With r²SCAN, we obtain for alpha-MnMoO$_{4}$ (C2/m) (remark: not the ground state) a maximum spin magnetic moment on a single atom of 4.269 μB.
Calculations on the (100) surface of MnNiCu2 (I4/mmm) (7.0 Å film) with GGA-PBEsol yield a total magnetic moment per atom of 1.1 μB per atom.
Calculations on a (101)-oriented tetragonal BaFe$_{2}$Si$_{2}$ surface (I4/mmm) (7.6 Å film) with GGA-PBEsol yield a total magnetic moment per atom of 0.6 μB per atom.
Calculations on a substitutional Pb impurity at the Sn site in rock-salt SnSe (Fm-3m) (1 in 16) with SevenNet-l3i5 (machine-learned potential) yield a substitution energy E$_{sub}$ of -0.3 eV.
With HSE06+D3, we obtain for a sheet of HfZrSnS6 (R3) (3 layers) a calculated band-gap energy of 1.6 eV.
Calculations on a (11-20)-oriented trigonal PdAuCuSn$_{2}$ surface (P3m1) (6.6 Å film) with N12 (remark: doubtful) yield a N(E) within ~0.2 eV of E$_{F}$ of 0.494 states/eV per atom.
Calculations on a substitutional Al impurity at the Pd site in monoclinic PdNb$_{2}$S$_{4}$Se$_{2}$ (C2/m) (1 in 5) with rev-vdW-DF2 (remark: doubtful: it includes the strain energy of another functional's geometry) yield a substitution energy E$_{sub}$ of -0.8 eV.
Calculations on a substitutional Au impurity at the Ge site in monoclinic Sr$_{2}$GeO$_{4}$ (P2$_{1}$/c) (1 in 4) with HSE yield a unit-cell parameter a of 5.917 Å, a lattice constant b of 7.279 Å, a cell length c of 11.38 Å, a mean dopant–neighbour distance over the 4 closest atoms of 1.949 Å and a lattice volume change on a per-atom basis of 3.022 %.
With r²SCAN, we obtain for a (001)-oriented tetragonal SrPt$_{4}$Ga$_{2}$ surface (P4$_{2}$/mnm) (8.0 Å film) a calculated band-gap energy of 0.0 eV.
With r²SCAN, we obtain for a substitutional Mn impurity at the Ni site (6-fold site) in cubic Ti$_{4}$Ni$_{7}$Ge$_{6}$ (Im-3m) (1 in 14) a unit-cell parameter a of 7.657 Å, a mean dopant–neighbour distance over the 6 closest atoms of 2.387 Å and a lattice volume change on a per-atom basis of -0.263 %.
Calculations on monoclinic FeBi$_{2}$F$_{8}$ (C2/m) with r²SCAN yield a maximum spin magnetic moment on a single atom of 3.531 μB.
With MACE-MPA-0 (machine-learned potential), we obtain for orthorhombic LaY$_{3}$In$_{2}$ (Pmc2$_{1}$) a lowest zone-center optical phonon frequency (negative if imaginary) of 28.35 1/cm.
Calculations on a neutral Zr antisite on the Au site (next to 5 Au and 5 Zr) in tetragonal Zr$_{2}$PdAu$_{3}$ (P4mm) (24-atom cell) with HSE12s yield a N(E) within ~0.4 eV of E$_{F}$ of 0.521 states/eV per atom.
Calculations on Ta substituting for V (site 2 of 4) in ZrNb3V8 (P3m1) (1 in 24) with r²SCAN yield a unit-cell parameter a of 5.127 Å, a cell length c of 8.190 Å, a mean dopant–neighbour distance over the 6 closest atoms of 2.632 Å and a lattice volume change on a per-atom basis of 0.942 %.
Calculations on a substitutional F impurity at the Cl site in a sheet of OsO$_{2}$Cl$_{2}$ (1 in 8) with HSE (remark: doubtful: this k-mesh is coarse for a metal) yield a work function φ of 7.6 eV.
With HSEsol+SOC, we obtain for a (100)-oriented stannite Cu$_{2}$HgGeTe$_{4}$ surface (I-42m) (15.3 Å film) an electron affinity of 4.7 eV.
With r²SCAN, we obtain for a (10-11)-oriented hexagonal Zr$_{2}$N$_{2}$Se surface (P6$_{3}$/mmc) (9.2 Å film) a surface formation energy of 1.7 J m⁻².
Calculations on rhombohedral Ga$_{3}$Al$_{2}$P$_{4}$Sb (R3m) with r²SCAN yield a calculated minimum direct band gap of 0.373 eV.
Calculations on a (001)-oriented monoclinic La$_{4}$RhIn surface (C2/c) (8.4 Å film) with r²SCAN yield a N(E) within ~0.2 eV of E$_{F}$ of 1.202 states/eV per atom.
Calculations on orthorhombic V$_{4}$WSn (Cmmm) with r²SCAN yield an atomic volume of 15 Å3/atom.
Calculations on orthorhombic Pd$_{3}$As$_{2}$ (Ibam) with PET-MAD-S 1.6 (machine-learned potential) yield a formation energy of -0.4 eV per atom.
With r²SCAN, we obtain for monoclinic RuRhNi$_{3}$ (Cm) a formation energy of 0.1 eV per atom.
With SOGGA11, we obtain for a neutral Al antisite on the Co site (next to 8 Co and 4 Nb) in tetragonal TiNbCo$_{5}$Al (P4/mmm) (32-atom cell, from the pure elements) (remark: doubtful: it includes the strain energy of another functional's geometry) an E$_{form}$ of -0.7 eV.
Calculations on a (110)-oriented orthorhombic PtNiCu$_{3}$ surface (Imm2) (4.2 Å film) with HSE (remark: doubtful: it includes the strain energy of another functional's geometry) yield a surface formation energy of 1.5 J m⁻².
Calculations on cubic MgTiPtPd (F-43m) with r²SCAN yield a unit-cell parameter a of 6.292 Å.
Calculations on orthorhombic Ca$_{3}$Cu$_{2}$O$_{5}$ (Immm) with PBEsol+DMFT yield a largest persistent d-electron local moment in the paramagnet of 0.509 μB and a maximum instantaneous local moment of a d shell of 0.858 μB.
With SCAN+rVV10, we obtain for a (010)-oriented orthorhombic Ca$_{2}$ZrO$_{4}$ surface (Pbam) (9.8 Å film) a calculated minimum direct band gap of 3.954 eV.
With r²SCAN, we obtain for a (10-10)-oriented hexagonal TlCoCl$_{3}$ surface (P6$_{3}$/mmc) (5.9 Å film) an electron affinity of 4.5 eV.
With r²SCAN, we obtain for a (110)-oriented tetragonal Ti$_{3}$Ru$_{2}$ surface (P4/mmm) (6.5 Å film) a work function φ of 4.5 eV.
With r²SCAN, we obtain for triclinic YRu$_{4}$As$_{10}$P$_{2}$ (P1) an atomic volume of 18 Å3/atom.
With GGA-PBEsol, we obtain for a (110)-oriented cubic YAgCuIn surface (F-43m) (9.5 Å film) a N(E) within ~0.2 eV of E$_{F}$ of 0.577 states/eV per atom.
With GLLB-SC, we obtain for Ba4TeSeH4 (Cmmm) an effective mass of electrons of 0.49 m_e.